We ran SevenNet-0 (machine-learned potential) on Zr4GaN2S (P-6m2) and found that its wavenumber of the lowest-lying optical phonon at the Brillouin zone centre (negative if imaginary) is 58.33 cm^-1.
When cubic YScRhNi (F-43m, No. 216) is calculated with SevenNet-l3i5 (machine-learned potential), the wavenumber of the lowest-lying optical phonon at the Brillouin zone centre (negative if imaginary) is 77.91 cm^-1.